Calculated properties

| crystal | symmetry | system | functional | remark | result |
|---|---|---|---|---|---|
| polar orthorhombic HfO2 | Pca21 | H_{i}-V_{Hf} complex | PBE0 | v_Hf–H_i(-5) may not be converged; v_Hf(-4) may not be converged; v_Hf can rearrange into a lower defect | binding energy (positive if they attract) (v_Hf(-4) + H_i(-1) → v_Hf–H_i(-5)) 0.17 eV |
| monoclinic O2Zr | - | Sr_{Zr}-Ge_{Zr} complex | DFT (r2SCAN) | - | binding energy (positive if they attract) (Ge_Zr(0) + Sr_Zr(-2) → Ge_Zr–Sr_Zr(-2)) 0.64 eV; binding energy (positive if they attract) (Ge_Zr(-2) + Sr_Zr(-2) → Ge_Zr–Sr_Zr(-4)) -0.41 eV |
| α-quartz O2Si | - | Li_{i}-V_{Si} complex | hybrid DFT (HSE06) | the host may rearrange around v_Si–Li_i(+1) | binding energy (positive if they attract) (Fermi level at the valence band's top) -0.09 eV |
| HfZrO4 | Pc | Al on Hf's site next to Mg on Hf's site, an ordered alloy | PBE0 | the host may rearrange around Al_Hf–Mg_Hf(-1) | binding energy (positive if they attract) (Al_Hf(0) + Mg_Hf(-1) → Al_Hf–Mg_Hf(-1)) 1.43 eV |
| β-Ga2O3 | C2/m | F on O's site next to a vacancy of Ga | hybrid DFT (HSE06) | the host may rearrange around v_Ga(-2); v_Ga can rearrange into a lower defect | binding energy (positive if they attract) (F_O(+1) + v_Ga(-2) → F_O–v_Ga(-1)) 2.07 eV |